Calculated properties

We ran RPBE//rev-vdW-DF2 on surface dissociation of Al(C2H5)(dmap)* into Al(C2H5)* and dmap* on Al-terminated NiAl(100) (dmap: 1-dimethylamino-2-propoxide) (remark: this method puts whole depositions too far uphill) and found that its reaction energy with each species adsorbed separately is -0.59 eV.

We ran DFT-HSE06 on defect complex of an oxygen vacancy and an added sulfur atom near the a-HfO2/a-In2O3 heterointerface (5.4 Å into the amorphous HfO2 from interface 1) (remark: one site in one model; the defect moves or rebonds away from this site; its depth differs with its charge) and found that its total spin moment in charge state +4 is 0.00 μB, its minimum bond length at the S atom (S–O bond), charge state +4 is 1.606 Å and its net atomic charge on the S atom from IAO population analysis, charge state +4 is 0.86 e.

We ran rev-vdW-DF2 on SiH3SiHSiH3 on the Ni/Si-terminated (111) surface of NiSi at an initial Cl coverage of 6.9 atoms nm⁻² (1.16 nm² cell) and found that its net Bader charge of the adsorbate is 0.20 e, its adsorption-induced work function change is -0.27 eV and its highest adsorbate normal-mode frequency (harmonic approximation) is 2208 cm^-1.

We ran PBEsol on HSE06 geometries on substitutional Pd on the Zr site (Pd_Zr) in monoclinic zirconium dioxide (charge +1, spin 1/2, about C1 symmetry, nucleus: Zr with 7 O at 2.05 to 2.36 Å, 2.36 Å from the atom with the most spin) (remark: not checked against measurements; a lower, rearranged state exists) and found that its ⁹¹Zr quadrupole coupling constant CQ is -38.9 MHz.

When Lu on Hf's site next to Sn on Hf's site in monoclinic HfO2 (P21/c) (charge -1, atom: Lu with 7 O at 2.15 to 2.35 Å, part of the defect) is calculated with HSE06 ΔSCF on r²SCAN geometries (remark: such values missed their lab check, which had only other elements), the Lu 4d core-level shift with respect to Lu_Hf in the -1 charge state is 0.08 eV.

We ran r²SCAN+rVV10 on an interstitial Ar atom (Ar_i) in rhombohedral antimony(III) telluride and found that its Q_Bader(Ar), q = 0 is -0.11 e.

When (111)-oriented polar orthorhombic ZrO2 (space group Pca2_1) between short-circuited (0001)-oriented ruthenium electrodes (6 cation planes thick, hcp Ru strained to fit the film, abrupt single-domain model, polarization counted from cubic fluorite, with 1/2 O added and 1/2 H added for each outermost cation at its top interface, polarized away from the top interface) is calculated with r²SCAN+rVV10 (remark: not checked against measurements), the polarisation along the film normal at mid-thickness as a proportion of its bulk value is 97 %.

When a C atom (in C4H10Al; bonded to 2 H, C and Al, and to Al of the surface) of reacted AlEt3 (split into C4H10Al (on Al and N) and C2H5 (on Al)) on clean AlN(10-10) slab (coverage 1.08 per nm²) is calculated with r²SCAN ΔSCF on r²SCAN+rVV10 geometries (remark: its lab check passed, but had no case like this; other products may be lower), the C 1s core ionization energy (relative to the vacuum level of the surface with no adsorbate, calibrated using one experimental peak) is 289.18 eV.